Computed values

Cd$_{2}$AsCl(11-20) slab [P3m1], 6.8 Å thick film / PBE+D3(BJ) / ionization energy 5.23 eV